| crystal | symmetry | method | remark | electronic thermal conductivity at 300 K from the Wiedemann–Franz law (PBEsol) [W/m·K] | Pugh's ductility index (B/G) | longitudinal acoustic velocity [km s⁻¹] | S-wave velocity VS [km s⁻¹] | mean acoustic wave velocity [km s⁻¹] | Debye temp. [K] | κ_min [W/m·K] |
|---|---|---|---|---|---|---|---|---|---|---|
| Hf2GeAs3 | P-4m2, no. 115 | r2SCAN | metallic, and in good metals electrons carry most of the heat | 22 | 2.18 | 4.47 | 2.39 | 2.67 | 300 | 0.73 |